Computed values

Compound	Space group	Method	Result
Nb6C2N	P-3m1, No. 164	r²SCAN	interband ε_2 at 0.5 eV 81; interband ε_2 at 0.75 eV 56; interband ε_2 at 1 eV 41; interband ε_2 at 1.25 eV 36; interband ε_2 at 1.5 eV 30; interband ε_2 at 2 eV 24
Rh3Au2Bi8	Cmmm	r²SCAN+rVV10	interband ε_2 at 3 eV 17; interband ε_2 at 5 eV 8.0
Ho3Cu4Sn4	C2/m	r²SCAN	interband ε_2 at 3 eV 18; interband ε_2 at 5 eV 8.5
Ti3Pd5	Ibam, No. 72	r²SCAN	interband ε_2 at 0.5 eV 56; interband ε_2 at 0.75 eV 38; interband ε_2 at 1 eV 32; interband ε_2 at 1.25 eV 26; interband ε_2 at 1.5 eV 24; interband ε_2 at 2 eV 23
Nb4BBi2	I4/m, No. 87	r²SCAN	interband ε_2 at 0.5 eV 57; interband ε_2 at 0.75 eV 44; interband ε_2 at 1 eV 30; interband ε_2 at 1.25 eV 26; interband ε_2 at 1.5 eV 24; interband ε_2 at 2 eV 28
IrSn2	Fm-3m, No. 225	r²SCAN	interband ε_2 at 3 eV 12; interband ε_2 at 5 eV 10
LaPtGa2Ge	I4mm, No. 107	r²SCAN	interband ε_2 at 0.5 eV 25; interband ε_2 at 0.75 eV 43; interband ε_2 at 1 eV 45; interband ε_2 at 1.25 eV 24; interband ε_2 at 1.5 eV 26; interband ε_2 at 2 eV 24
YNiZn2	Cmcm, No. 63	r²SCAN	interband ε_2 at 3 eV 15; interband ε_2 at 5 eV 5.8
Ti2MoCo	P4/mmm	r²SCAN	interband ε_2 at 3 eV 20; interband ε_2 at 5 eV 11
ZrTi2ZnN	P4/mmm, No. 123	r²SCAN	interband ε_2 at 0.5 eV 32; interband ε_2 at 0.75 eV 25; interband ε_2 at 1 eV 24; interband ε_2 at 1.25 eV 24; interband ε_2 at 1.5 eV 22; interband ε_2 at 2 eV 22
Pd12CuIn3	P4/mmm, No. 123	r²SCAN	interband ε_2 at 0.5 eV 151; interband ε_2 at 0.75 eV 63; interband ε_2 at 1 eV 31; interband ε_2 at 1.25 eV 24; interband ε_2 at 1.5 eV 26; interband ε_2 at 2 eV 19
Pt2RhSi	Fmmm, No. 69	r²SCAN	interband ε_2 at 3 eV 17; interband ε_2 at 5 eV 8.3